Relaxed structures from a DFT study of an As vacancy near the interface of Al2O3 on In-terminated InAs(001)

They can include metastable forms and reference structures, such as a clean host or a free molecule. Learned potentials proposed many of the starting structures, and made any amorphous part.

A periodic cell (Al62As39H2In48O104, charge -1), relaxed in r2SCAN:
255
Lattice="12.2171 0 0 0 12.2171 0 -0.1269 -0.2775 28.9809" pbc="T T T"
In 3.294 5.428 0.033
O 10.183 9.958 0.016
In 2.706 0.174 0.349
In 6.337 8.734 0.516
In 8.978 6.104 0.592
In 11.969 8.963 0.581
In 6.175 2.993 0.66
In 9.303 11.779 0.665
As 1.394 4.157 1.456
As 4.476 7.292 1.643
As 1.471 10.565 1.797
As 10.753 1.32 1.928
As 4.452 1.449 1.907
As 7.439 10.582 2.004
As 7.611 4.529 2.178
As 10.653 7.335 2.16
In 3.024 8.939 3.2
In 2.867 2.968 3.344
In 0.061 5.674 3.354
In 9.073 9.027 3.446
In 9.183 2.873 3.495
In 5.939 6.007 3.493
In 0.032 12.032 3.489
In 5.999 12.15 3.516
As 1.525 7.398 4.779
As 4.485 10.458 4.847
As 4.428 4.419 4.936
As 10.6 10.563 4.947
As 7.694 1.305 5.05
As 1.477 1.425 4.966
As 7.543 7.499 4.961
As 10.8 4.221 5.093
In 9.186 5.934 6.341
In 12.185 8.953 6.299
In 6.013 2.846 6.383
In 2.985 12.013 6.366
In 2.984 5.999 6.47
In 6.029 9.031 6.456
In -0.024 2.631 6.85
In 9.32 12.108 6.809
As 4.458 1.373 7.936
As 7.513 4.496 7.852
As 10.599 7.514 7.908
As 1.328 10.615 7.858
As 1.482 4.485 7.992
As 4.482 7.553 7.978
As 7.498 10.549 7.983
In 11.715 0.295 8.673
In 12.091 5.971 9.431
In 2.932 9.171 9.408
In 2.923 2.893 9.509
In 6.003 6.002 9.496
In 9.078 9.064 9.475
In 5.983 12.096 9.471
In 8.781 3.198 9.697
As 10.693 10.772 10.704
As 1.241 1.289 10.787
As 1.462 7.53 10.838
As 4.515 4.387 10.999
As 7.578 7.495 11.014
As 4.437 10.634 11.031
As 7.494 1.413 11.067
As 10.607 4.43 11.077
In -0.024 9.171 12.219
In 2.923 5.978 12.371
In 9.16 12.065 12.417
In 2.856 0.02 12.46
In 12.135 2.758 12.518
In 5.997 9.04 12.478
In 9.092 6.029 12.623
In 5.975 2.937 12.672
As 10.849 7.597 13.814
As 1.409 4.443 13.942
As 4.366 7.519 13.893
As 1.396 10.601 13.947
As 7.491 10.685 13.905
As 10.64 1.233 14.176
As 4.391 1.391 14.186
As 7.464 4.55 14.202
In 9.203 9.175 15.138
In 8.766 2.596 15.366
In 3.156 3.31 15.51
In -0.012 6.008 15.475
In 2.92 9.158 15.488
In 5.706 6.022 15.616
H 8.262 7.719 15.65
In 11.998 11.677 15.7
In 5.866 11.899 15.688
O 7.172 1.351 16.002
O 4.719 10.105 16.113
O 10.989 9.907 16.262
O 3.995 5.022 16.504
O 10.854 5.178 16.686
O 6.375 7.565 16.901
O 1.372 6.714 16.983
O 3.759 7.71 17.131
O 1.159 0.079 17.223
Al 5.146 8.775 17.203
O 2.379 2.62 17.335
O 8.274 9.83 17.25
O 8.922 2.672 17.42
O 1.736 9.637 17.466
Al 3.018 6.108 17.575
O 9.729 7.746 17.614
Al 7.94 8.089 17.569
Al 9.781 5.967 17.733
Al 7.243 1.362 17.77
O 11.453 1.818 17.801
O 8.138 5.343 17.828
O 5.996 0.082 17.937
Al 0.919 1.691 17.924
Al 10.741 9.2 17.85
Al 1.334 8.08 18.118
O 8.648 0.467 18.44
Al 1.841 11.152 18.377
Al 8.656 10.959 18.522
Al 8.204 3.784 18.572
O 5.682 9.628 18.605
Al 9.972 1.759 18.707
O 6.713 2.793 18.738
O 10.418 10.667 18.799
O 12.002 8.463 18.911
O 3.408 11.49 18.92
Al 2.934 3.135 18.956
O 2.606 4.874 18.951
Al 5.085 11.244 18.99
O 2.423 7.357 19.304
O 7.546 7.721 19.298
O 5.508 5.133 19.443
O 10.028 5.883 19.476
O 1.594 2.125 19.592
O 9.2 3.047 19.863
Al 6.378 6.512 19.893
O 0.773 11.528 19.877
O 8.03 10.226 19.953
O 4.224 2.642 20.089
Al 5.789 3.545 20.055
Al 6.56 9.166 20.189
Al 11.181 11.514 20.152
O 10.602 0.939 20.305
O 0.235 6.182 20.337
Al 1.945 5.697 20.423
O 5.266 7.825 20.358
O 11.549 3.391 20.481
Al 11.138 5.038 20.53
Al 3.557 7.915 20.541
Al 11.644 7.828 20.562
Al 9.079 6.607 20.842
O 5.539 10.792 20.763
Al 0.837 2.796 21.037
O 9.896 8.159 20.954
O 7.471 6.077 21.239
O 2.978 9.425 21.23
Al 1.535 -0.059 21.407
Al 10.091 2.397 21.365
Al 8.924 9.736 21.427
O 3.097 6.513 21.501
O 10.608 10.534 21.524
O 3.291 0.089 21.62
Al 4.223 1.648 21.646
O 6.699 3.585 21.576
O 1.724 4.227 21.571
O 5.922 1.087 21.662
O 10.125 5.519 21.873
O 7.353 8.81 21.932
Al 4.086 10.656 21.929
O 0.308 8.286 21.957
O 0.829 1.4 22.102
Al 6.599 11.739 22.247
O 8.28 11.169 22.347
O 8.77 1.676 22.35
Al 1.666 9.34 22.509
O 0.85 10.938 22.463
Al 7.075 2.176 22.607
Al 7.093 5.149 22.716
O 3.831 2.709 22.937
O 10.987 2.975 22.93
O 5.286 5.168 22.997
Al 4.038 6.412 22.966
Al 11.426 10.764 23.098
O 4.832 7.923 23.165
O 5.367 10.926 23.173
Al 1.519 4.576 23.358
O 0.148 5.614 23.407
Al 6.544 8.159 23.387
Al 8.982 0.198 23.455
O 10.855 0.216 23.505
O 8.471 4.34 23.518
Al 10.454 4.955 23.587
O 3.022 10.394 23.598
Al 12.076 1.698 23.653
O 7.159 0.575 23.789
Al 0.037 7.429 23.802
O 1.809 8.221 23.828
Al 4.798 3.733 23.925
O 2.86 5.568 24.048
O 7.24 6.619 23.965
O 6.351 2.85 24.178
O 11.512 9.37 24.173
O 1.082 3.136 24.272
O 10.486 6.728 24.287
Al 4.273 11.302 24.455
O 6.588 9.075 24.973
O 8.944 11.333 24.958
O 4.491 0.681 25.052
Al 8.354 3.619 25.123
Al 2.678 9.166 25.068
O 0.64 0.896 25.236
Al 6.502 1.278 25.336
O 10.087 4.136 25.334
O 4.52 4.506 25.558
Al 7.506 10.456 25.555
Al 3.436 5.945 25.737
O 0.408 7.524 25.684
Al 7.323 6.388 25.76
O 3.573 7.749 25.779
O 4.227 10.146 25.788
O 8.197 1.996 25.892
Al 1.324 2.457 25.88
Al 11.999 9.266 25.904
Al 10.447 6.886 26.018
O 1.451 10.147 26.002
O 7.269 4.612 26.157
Al 5.212 8.432 26.177
O 6.46 11.726 26.224
O 11.402 10.917 26.421
Al 0.7 11.777 26.42
O 5.831 6.844 26.519
O 8.748 7.091 26.486
Al 4.112 1.38 26.634
Al 9.721 11.172 26.559
O 5.655 2.232 26.697
O 2.782 2.381 26.734
Al 5.683 4.022 26.786
Al 10.917 4.024 26.869
O 10.735 8.427 26.905
O 8.452 9.954 26.948
O 0.199 3.126 27.024
O 11.415 5.71 27.049
O 2.311 5.639 27.062
Al 5.128 10.969 27.128
Al 0.774 6.591 27.162
Al 8.737 1.779 27.615
O 9.512 0.198 27.727
O 5.535 9.383 27.725
O 4.059 -0.037 27.75
Al 9.127 8.549 27.771
O 10.078 2.884 27.932
O 0.984 0.352 27.997
H 9.136 5.044 28.086
O 5.042 4.245 28.415
O 0.967 7.564 28.546
O 7.532 1.623 28.822
In 11.966 2.041 28.832
O 8.044 7.706 28.94

A periodic cell (Al62As39H2In48O104, net moment 1 μB), relaxed in r2SCAN:
255
Lattice="12.2171 0 0 0 12.2171 0 -0.1269 -0.2775 28.9809" pbc="T T T"
In 3.278 5.428 0.028
O 10.157 9.963 0.04
In 2.691 0.156 0.33
In 6.315 8.715 0.495
In 11.951 8.968 0.542
In 6.173 2.981 0.621
In 8.961 6.119 0.591
In 9.256 11.795 0.635
As 1.369 4.175 1.465
As 4.456 7.289 1.645
As 1.46 10.548 1.79
As 10.744 1.311 1.901
As 4.403 1.478 1.867
As 7.417 10.571 1.989
As 7.577 4.542 2.155
As 10.653 7.345 2.158
In 2.999 8.921 3.207
In 2.849 2.995 3.347
In 9.222 2.921 3.405
In 0.047 5.681 3.381
In 9.05 9.009 3.422
In 5.886 12.119 3.416
In 5.918 6.018 3.497
In 0.052 12.067 3.45
As 1.488 7.42 4.815
As 7.525 1.439 4.854
As 4.401 4.439 4.943
As 4.473 10.435 4.852
As 10.648 10.549 4.93
As 1.501 1.398 4.966
As 7.548 7.49 4.966
As 10.781 4.199 5.099
In 8.829 11.886 6.261
In 5.986 2.929 6.443
In 9.132 5.88 6.367
In 12.176 8.937 6.405
In 3.003 11.997 6.386
In 2.932 5.978 6.49
In 6.014 8.996 6.461
In 12.145 2.527 6.815
As 4.479 1.36 7.938
As 7.597 4.397 7.929
As 10.603 7.439 7.923
As 1.375 10.601 7.905
As 1.415 4.411 7.988
As 4.508 7.49 7.993
As 7.493 10.547 8.038
In 11.995 0.307 9.023
In 9.151 2.716 9.341
In 2.979 9.121 9.425
In 2.985 2.932 9.491
In 6.092 5.949 9.499
In 12.066 5.887 9.507
In 9.153 9.037 9.467
In 6.004 -0.057 9.554
As 10.695 10.773 10.738
As 1.468 7.499 10.823
As 1.369 1.396 10.92
As 7.545 1.478 11.049
As 10.516 4.329 11.021
As 4.546 4.409 11.005
As 7.604 7.513 11
As 4.464 10.613 11.03
In 0 9.139 12.226
In 2.939 5.982 12.382
In 9.115 12.087 12.42
In 2.916 -0.025 12.524
In 6.022 9.03 12.498
In 12.093 2.836 12.552
In 9.103 5.986 12.582
In 6.008 2.937 12.663
As 10.845 7.571 13.79
As 4.382 7.517 13.902
As 7.508 10.671 13.924
As 1.43 4.456 13.957
As 1.391 10.586 13.955
As 10.642 1.227 14.165
As 4.427 1.4 14.198
As 7.475 4.552 14.2
In 9.217 9.15 15.14
In 8.776 2.595 15.368
In 3.168 3.307 15.521
In -0.003 6.017 15.475
In 2.924 9.15 15.505
In 5.725 6.017 15.632
H 8.271 7.702 15.642
In 11.991 11.683 15.712
In 5.879 11.895 15.701
O 7.183 1.349 16.002
O 4.726 10.106 16.111
O 10.998 9.9 16.258
O 4.002 5.025 16.506
O 10.864 5.181 16.681
O 6.387 7.571 16.903
O 1.379 6.728 16.977
O 3.772 7.713 17.129
O 1.164 0.08 17.22
Al 5.158 8.78 17.205
O 2.381 2.621 17.337
O 8.287 9.825 17.256
O 8.925 2.678 17.419
O 1.742 9.639 17.468
Al 3.023 6.114 17.577
O 9.735 7.745 17.612
Al 7.947 8.088 17.583
Al 9.786 5.965 17.727
Al 7.246 1.368 17.771
O 11.452 1.808 17.795
O 8.14 5.347 17.811
O 5.999 0.086 17.936
Al 0.92 1.692 17.924
Al 10.736 9.205 17.852
Al 1.328 8.086 18.122
O 8.649 0.472 18.442
Al 1.844 11.155 18.379
Al 8.658 10.963 18.524
Al 8.204 3.792 18.568
O 5.689 9.634 18.607
Al 9.972 1.763 18.708
O 6.712 2.8 18.737
O 10.421 10.676 18.796
O 2.604 4.881 18.949
O 12 8.473 18.915
O 3.411 11.492 18.922
Al 2.932 3.141 18.959
Al 5.088 11.249 18.992
O 2.423 7.363 19.302
O 7.551 7.719 19.309
O 5.509 5.139 19.443
O 10.02 5.882 19.472
O 1.591 2.13 19.591
O 9.196 3.052 19.861
Al 6.372 6.518 19.904
O 0.774 11.534 19.877
O 8.031 10.23 19.953
O 4.222 2.649 20.093
Al 5.789 3.551 20.056
Al 6.561 9.173 20.194
Al 11.181 11.521 20.152
O 10.603 0.946 20.306
O 0.231 6.191 20.336
Al 1.942 5.704 20.421
O 5.263 7.835 20.363
O 11.544 3.4 20.479
Al 11.134 5.047 20.53
Al 3.554 7.924 20.54
Al 11.641 7.836 20.566
Al 9.072 6.617 20.834
O 5.54 10.8 20.765
Al 0.832 2.802 21.033
O 9.894 8.167 20.952
O 7.466 6.086 21.248
O 2.975 9.431 21.235
Al 1.532 -0.053 21.409
Al 10.088 2.407 21.363
Al 8.924 9.743 21.429
O 3.093 6.521 21.501
O 10.607 10.541 21.525
O 3.289 0.096 21.624
Al 4.22 1.656 21.648
O 6.693 3.593 21.582
O 1.72 4.233 21.568
O 5.92 1.096 21.665
O 10.119 5.53 21.872
O 7.352 8.819 21.937
Al 4.084 10.664 21.929
O 0.304 8.29 21.966
O 0.826 1.407 22.102
Al 6.596 11.746 22.245
O 8.276 11.179 22.344
O 8.767 1.687 22.351
Al 1.664 9.345 22.514
O 0.847 10.943 22.466
Al 7.072 2.185 22.61
Al 7.09 5.157 22.72
O 3.829 2.713 22.944
O 10.984 2.985 22.93
O 5.282 5.179 23
Al 4.034 6.421 22.965
Al 11.424 10.77 23.099
O 4.828 7.931 23.176
O 5.363 10.938 23.175
Al 8.98 0.209 23.448
Al 1.511 4.581 23.352
O 0.14 5.618 23.407
Al 6.542 8.166 23.391
O 10.853 0.223 23.508
O 8.467 4.349 23.521
Al 12.072 1.706 23.648
Al 10.448 4.963 23.585
O 3.018 10.401 23.604
O 7.157 0.587 23.793
Al 0.029 7.434 23.798
O 1.803 8.228 23.839
Al 4.795 3.744 23.924
O 2.851 5.573 24.044
O 7.236 6.628 23.977
O 6.348 2.861 24.19
O 11.506 9.378 24.18
O 1.079 3.143 24.272
O 10.482 6.736 24.294
Al 4.269 11.314 24.454
O 6.587 9.085 24.978
O 8.941 11.342 24.951
O 4.498 0.69 25.065
Al 8.346 3.628 25.124
Al 2.684 9.172 25.068
O 0.643 0.9 25.236
Al 6.497 1.286 25.339
O 10.081 4.14 25.336
O 4.515 4.522 25.56
Al 7.505 10.467 25.552
Al 3.415 5.949 25.728
O 0.395 7.522 25.692
Al 7.332 6.403 25.77
O 3.578 7.749 25.785
O 4.228 10.154 25.788
O 8.187 2.007 25.903
Al 1.324 2.462 25.876
Al 12.002 9.27 25.905
Al 10.461 6.898 26.024
O 1.454 10.147 26.011
O 7.27 4.626 26.168
Al 5.216 8.437 26.177
O 6.465 11.737 26.234
O 11.403 10.919 26.424
Al 0.7 11.779 26.413
O 8.76 7.106 26.496
Al 9.724 11.186 26.541
Al 4.111 1.392 26.642
O 5.856 6.867 26.555
O 5.655 2.246 26.719
O 2.775 2.386 26.746
Al 5.679 4.043 26.784
Al 10.913 4.028 26.866
O 10.75 8.432 26.939
O 8.459 9.967 26.945
O 0.193 3.125 27.023
O 2.302 5.637 27.063
O 11.411 5.71 27.059
Al 5.127 10.978 27.124
Al 0.768 6.589 27.168
Al 8.736 1.784 27.613
O 9.526 0.209 27.716
O 5.527 9.396 27.73
O 4.056 -0.031 27.754
Al 9.121 8.557 27.769
O 10.071 2.895 27.939
O 0.973 0.35 27.998
H 9.143 5.045 28.101
O 5.032 4.255 28.417
O 0.97 7.542 28.568
O 7.554 1.588 28.848
In 11.958 2.042 28.815
O 8.038 7.716 28.945

A periodic cell (Al62As39H2In48O104, net moment 1 μB), relaxed in r2SCAN:
255
Lattice="12.2171 0 0 0 12.2171 0 -0.1269 -0.2775 28.9809" pbc="T T T"
In 3.283 5.424 0.029
O 10.172 9.959 0.032
In 2.703 0.165 0.339
In 6.326 8.716 0.498
In 6.164 2.979 0.636
In 8.974 6.111 0.587
In 11.961 8.96 0.555
In 9.28 11.785 0.648
As 1.381 4.153 1.458
As 4.467 7.286 1.642
As 1.474 10.548 1.786
As 10.748 1.312 1.918
As 4.428 1.456 1.902
As 7.427 10.572 1.99
As 7.587 4.535 2.154
As 10.653 7.34 2.159
In 3.02 8.927 3.199
In 0.065 5.676 3.346
In 9.176 2.886 3.435
In 2.852 2.978 3.35
In 9.056 9.022 3.428
In 5.927 6.008 3.49
In 0.041 12.028 3.457
In 5.964 12.132 3.475
As 1.519 7.393 4.79
As 4.486 10.446 4.847
As 4.422 4.418 4.939
As 10.633 10.541 4.927
As 7.643 1.345 4.97
As 1.479 1.39 4.97
As 7.546 7.491 4.956
As 10.771 4.216 5.067
In 9.178 5.928 6.343
In -0.024 8.938 6.324
In 6.005 2.857 6.388
In 3.005 11.999 6.375
In 2.959 5.969 6.476
In 6.049 9.035 6.45
In 9.246 12.104 6.612
In 12.128 2.581 6.775
As 4.471 1.366 7.936
As 7.522 4.487 7.857
As 10.607 7.494 7.912
As 1.373 10.582 7.871
As 1.428 4.416 7.981
As 4.496 7.532 7.963
As 7.54 10.576 7.981
In 11.885 0.239 8.867
In 12.093 5.948 9.441
In 2.972 9.14 9.416
In 2.955 2.906 9.498
In 6.02 6.003 9.495
In 9.094 9.05 9.464
In 6.003 12.108 9.48
In 8.792 3.203 9.708
As 10.686 10.756 10.722
As 1.303 1.331 10.843
As 1.479 7.511 10.826
As 4.529 4.396 10.997
As 7.588 7.502 11.012
As 4.463 10.625 11.025
As 7.506 1.422 11.072
As 10.608 4.432 11.094
In 0.006 9.153 12.218
In 2.938 5.978 12.381
In 9.161 12.078 12.431
In 2.892 -0.011 12.486
In 6.012 9.038 12.494
In 12.126 2.774 12.55
In 9.097 6.04 12.638
In 5.981 2.941 12.679
As 10.858 7.609 13.814
As 1.42 4.45 13.948
As 4.375 7.52 13.9
As 7.5 10.691 13.909
As 1.396 10.597 13.952
As 10.645 1.233 14.185
As 4.401 1.397 14.192
As 7.467 4.556 14.202
In 9.203 9.176 15.15
In 8.769 2.604 15.373
In 3.162 3.314 15.522
In -0.004 6.015 15.476
In 2.922 9.154 15.504
In 5.715 6.023 15.632
H 8.262 7.715 15.62
In 11.999 11.679 15.718
In 5.872 11.901 15.699
O 7.175 1.356 16.001
O 4.727 10.107 16.107
O 10.994 9.907 16.265
O 3.999 5.027 16.508
O 10.851 5.183 16.671
O 6.389 7.574 16.897
O 1.378 6.723 16.977
O 3.772 7.714 17.124
O 1.169 0.078 17.222
Al 5.157 8.782 17.202
O 2.38 2.62 17.336
O 8.28 9.83 17.252
O 8.925 2.678 17.421
O 1.738 9.637 17.466
Al 3.023 6.116 17.585
O 9.728 7.747 17.607
Al 7.942 8.093 17.588
Al 9.78 5.966 17.726
Al 7.243 1.367 17.772
O 11.451 1.804 17.791
O 8.136 5.344 17.812
O 5.996 0.085 17.934
Al 0.919 1.69 17.926
Al 10.739 9.202 17.855
Al 1.328 8.083 18.121
O 8.647 0.47 18.438
Al 1.844 11.151 18.383
Al 8.657 10.963 18.525
Al 8.203 3.79 18.573
O 5.691 9.633 18.604
Al 9.973 1.76 18.708
O 6.712 2.798 18.737
O 10.419 10.671 18.8
O 11.999 8.466 18.914
O 3.412 11.487 18.92
Al 2.932 3.137 18.96
O 2.604 4.876 18.95
Al 5.089 11.247 18.994
O 2.429 7.357 19.295
O 7.548 7.718 19.308
O 5.508 5.136 19.443
O 10.021 5.88 19.47
O 1.591 2.126 19.59
O 9.196 3.049 19.862
Al 6.372 6.515 19.906
O 0.773 11.529 19.878
O 8.031 10.226 19.953
O 4.222 2.645 20.093
Al 5.788 3.549 20.058
Al 6.559 9.171 20.197
Al 11.181 11.517 20.155
O 10.602 0.942 20.304
O 0.232 6.186 20.333
Al 1.942 5.696 20.424
O 5.262 7.833 20.358
O 11.546 3.394 20.474
Al 11.135 5.041 20.526
Al 3.553 7.919 20.541
Al 11.642 7.831 20.567
Al 9.075 6.611 20.838
O 5.54 10.795 20.765
Al 0.831 2.796 21.034
O 9.894 8.162 20.951
O 7.468 6.082 21.247
O 2.974 9.427 21.232
Al 1.533 -0.059 21.412
Al 10.088 2.402 21.364
Al 8.924 9.739 21.43
O 3.092 6.517 21.5
O 10.607 10.536 21.527
O 3.29 0.091 21.623
Al 4.221 1.651 21.649
O 6.696 3.59 21.58
O 1.72 4.226 21.569
O 5.92 1.092 21.664
O 10.122 5.523 21.87
O 7.351 8.814 21.936
Al 4.084 10.658 21.931
O 0.307 8.285 21.964
O 0.826 1.402 22.102
Al 6.597 11.744 22.249
O 8.277 11.175 22.344
O 8.768 1.682 22.351
Al 1.665 9.34 22.515
O 0.847 10.938 22.467
Al 7.073 2.181 22.609
Al 7.09 5.154 22.722
O 3.828 2.711 22.943
O 10.986 2.981 22.926
O 5.282 5.175 22.997
Al 4.034 6.417 22.966
Al 11.424 10.766 23.102
O 4.829 7.927 23.166
O 5.364 10.932 23.175
Al 1.513 4.574 23.354
O 0.144 5.613 23.405
Al 6.541 8.163 23.391
Al 8.98 0.204 23.451
O 10.853 0.219 23.507
O 8.47 4.345 23.52
Al 10.451 4.955 23.585
O 3.019 10.395 23.602
Al 12.074 1.701 23.651
O 7.158 0.582 23.792
Al 0.033 7.427 23.8
O 1.807 8.22 23.836
Al 4.796 3.74 23.924
O 2.853 5.567 24.044
O 7.235 6.624 23.976
O 6.35 2.857 24.185
O 11.509 9.372 24.178
O 1.077 3.136 24.274
O 10.485 6.729 24.291
Al 4.27 11.307 24.456
O 6.586 9.081 24.977
O 8.942 11.337 24.954
O 4.494 0.684 25.061
Al 8.349 3.623 25.124
Al 2.684 9.165 25.07
O 0.643 0.893 25.237
Al 6.499 1.282 25.338
O 10.084 4.133 25.335
O 4.519 4.519 25.559
Al 7.506 10.461 25.555
Al 3.417 5.942 25.73
O 0.401 7.517 25.69
Al 7.332 6.397 25.77
O 3.582 7.743 25.782
O 4.226 10.149 25.79
O 8.189 2.001 25.899
Al 1.323 2.456 25.879
Al 12.002 9.265 25.905
Al 10.46 6.89 26.022
O 1.454 10.142 26.009
O 7.271 4.62 26.165
Al 5.218 8.432 26.182
O 6.464 11.731 26.23
O 11.404 10.916 26.423
Al 0.702 11.773 26.417
O 8.76 7.1 26.493
Al 9.724 11.181 26.547
Al 4.111 1.389 26.638
O 5.858 6.862 26.556
O 5.654 2.241 26.709
O 2.777 2.385 26.742
Al 5.682 4.036 26.785
Al 10.912 4.021 26.868
O 10.751 8.425 26.931
O 8.46 9.96 26.947
O 0.192 3.117 27.026
O 2.304 5.631 27.063
O 11.413 5.705 27.057
Al 5.127 10.975 27.127
Al 0.769 6.583 27.168
Al 8.731 1.78 27.615
O 9.522 0.205 27.722
O 5.53 9.393 27.73
O 4.059 -0.03 27.755
Al 9.128 8.552 27.769
O 10.069 2.888 27.939
O 0.979 0.346 28
H 9.139 5.04 28.091
O 5.033 4.247 28.416
O 0.973 7.536 28.567
O 7.54 1.598 28.84
In 11.951 2.028 28.818
O 8.048 7.712 28.946
